DFT results

| crystal | space group | system | method | remark | result |
|---|---|---|---|---|---|
| monoclinic HfO2 | P21/c | Mg on Hf's site next to Y on Hf's site, in its lowest form at each charge | r2SCAN | the pair may not be bound; its two charges lie on unlike sites or axes; not checked against measurements | transition level above valence band (-1/-3) 0.76 eV; pressure coefficient of the transition level's height above the valence band (-1/-3) 10 meV/GPa; pressure coefficient of the transition level's depth below the conduction band (-1/-3) -5 meV/GPa |
| Ir interstitial in a-AlN | - | averaged over the lowest-energy site in each cell | r2SCAN+rVV10 on r2SCAN geometries | not checked against measurements; a learned potential made the glass | transition level above valence band (+1/0) 0.83 eV; transition level above valence band (0/-1) 1.44 eV |